Crystal & Method & Density of electronic states g(E) within roughly 0.2 eV on either side of the Fermi level [states/eV per atom] & Mean magnitude of the group velocity on the Fermi surface [10⁵ m/s] & G$_{VRH}$ [GPa] & Hill Young's modulus E$_H$ [GPa] & Elastic stiffness coefficient c$_{11}$ [GPa] & Elastic stiffness coefficient c$_{12}$ [GPa] \\
\hline
L10 TaIr & HSE12s & 0.619 & 7.349 & 121.5 & 322.4 & 482.4 & 213.8 \\